With MACE-MPA-0 (machine-learned potential), we obtain for a substitutional Pd impurity in hcp Ag (on 1 of 36 sublattice sites) a ΔE<sub>sub</sub> of -0.23 eV.

Calculations on Pb substituting for P in FePSe in P21/c (1 in 12) with r²SCAN+rVV10 (remark: doubtful: it includes the strain energy of another functional's geometry) yield a ΔE<sub>sub</sub> of 2.56 eV.

With AM05, we obtain for In substituting for Sn (next to 5 S and 1 Te) in Sn4S6SeTe in Cm (1 in 8) (remark: doubtful: it includes the strain energy of another functional's geometry) a ΔE<sub>sub</sub> of 0.31 eV.

With r2SCAN, we obtain for Te substituting for B in Ga3BAs4 in P1 (1 in 4) a ΔE<sub>sub</sub> of 1.11 eV.